Calculated properties

According to r2SCAN+rVV10, Fm-3m Al(111) on R-3m LiPb(01-12) has a work of interfacial separation of 1.26 J/m2, a minimum atom–atom distance between film and substrate of 2.94 Å and a work function difference (Al minus LiPb) of 0.292 eV.
At the r2SCAN+rVV10 level, Fm-3m NaH(100) on Ia-3 Sc2O3(100) shows a work of interfacial separation of 1.19 J/m2, a minimum atom–atom distance between film and substrate of 1.98 Å and an interface dipole of -0.404 eV.
According to r2SCAN+rVV10, rhombohedral Al2O3(0001) on trigonal La2O2S(0001) has a work of interfacial separation of 1.74 J/m2, a minimum atom–atom distance between film and substrate of 1.80 Å and an interface dipole of 0.556 eV.
According to r2SCAN+rVV10, tetragonal MoSi2(110) on cubic BeTe(110) (remark: this method failed a lab check: work of separation) has a work of interfacial separation of 0.924 J/m2.